Zr substituting for Hf at the (100) twin boundary in monoclinic HfO2, substituting for Hf 3.9 Å from the boundary plane, charge 0, one solute atom per 1.10 nm² by DFT-r2SCAN (remark: not checked against measurements) -> segregation energy relative to a substitutional site in bulk HfO2 (negative = favorable segregation) 0.00 eV